Simulation summary

We ran HSE06 on V_{Te} in beta-diarsenic tritelluride (space group R-3m) (site 6c at 0 0 0.22) (remark: further charges may be stable) and found that its (2+/0) transition level above the valence band is 0.34 eV and its (2+/0) transition level below the conduction band is 0.18 eV.

We ran DD-RSH-CAM on Mg_{Tb} in TbHo3S6 (terbium holmium sulfide) (space group P21/m) (remark: 4f levels left out) and found that its (+/−) transition level above the valence band is 0.68 eV and its (+/−) transition level below the conduction band is 1.52 eV.

When V_{O} in ordered Hf0.5Ti0.5O2 (space group I41/a) is calculated with DD-RSH-CAM (remark: further charges may be stable), the (2+/+) double donor level above the valence band is 3.97 eV, the (2+/+) double donor level below the conduction band is 1.99 eV, the (+/0) donor level above the valence band is 4.77 eV and the (+/0) donor level below the conduction band is 1.19 eV.

When interstitial Sn in Ti2SnO6 (space group P-31m) is calculated with HSE06 (remark: further charges may be stable), the (+/0) donor level above the valence band is 3.47 eV and the (+/0) donor level below the conduction band is 0.00 eV.

When Ta on Mo's site in Cu2MoO4 (space group Fddd) is calculated with DD-RSH-CAM, the (0/−) acceptor level above the valence band is 2.01 eV and the (0/−) acceptor level below the conduction band is 1.53 eV.

When V_{N} in ordered Sc0.25Al0.75N (space group Cm) (site 2a at 0.3 0 0.29) is calculated with HSE06 (remark: further charges may be stable), the (3+/2+) triple donor level above the valence band is 1.52 eV, the (3+/2+) triple donor level below the conduction band is 3.50 eV, the (2+/+) double donor level above the valence band is 1.85 eV, the (2+/+) double donor level below the conduction band is 3.17 eV, the (+/0) donor level above the valence band is 3.96 eV and the (+/0) donor level below the conduction band is 1.07 eV.

When Nb_{i} in scheelite lanthanum orthoniobate is calculated with DD-RSH-CAM, the (2+/+) double donor level above the valence band is 4.38 eV, the (2+/+) double donor level below the conduction band is 2.67 eV, the (+/0) donor level above the valence band is 5.28 eV, the (+/0) donor level below the conduction band is 1.77 eV, the (0/−) acceptor level above the valence band is 5.55 eV and the (0/−) acceptor level below the conduction band is 1.50 eV.

We ran r2SCAN+rVV10 with HSE06 band edges on P_{N} in C18H18Br2N2 (space group P21/c) and found that its (2+/0) transition level above the valence band is 0.27 eV and its (2+/0) transition level below the conduction band is 3.89 eV.

When N on As's site next to interstitial Li in zinc-blende GaAs (space group F-43m) is calculated with r2SCAN (remark: the host may rearrange around N_As–Li_i(-1)), the (+/−) transition level above the valence band is 0.95 eV.

When V_{Pb} in Pb6B10O21 (space group P-1) (site 2i at 0.34 0.14 0.7) is calculated with r2SCAN with HSE06 band edges (remark: further charges may be stable), the (−/2−) double acceptor level above the valence band is 1.37 eV and the (−/2−) double acceptor level below the conduction band is 2.99 eV.

When Cl_{i} in cubic diamond (carbon) is calculated with DD-RSH-CAM, the (+/0) donor level above the valence band is 2.17 eV, the (+/0) donor level below the conduction band is 3.41 eV, the (0/−) acceptor level above the valence band is 3.24 eV and the (0/−) acceptor level below the conduction band is 2.34 eV.

When V_{Te} in Rb5LiO2Te (space group P4/mmm) is calculated with r2SCAN+rVV10 with HSE06 band edges (remark: further charges may be stable), the (2+/+) double donor level above the valence band is 0.56 eV and the (2+/+) double donor level below the conduction band is 1.39 eV.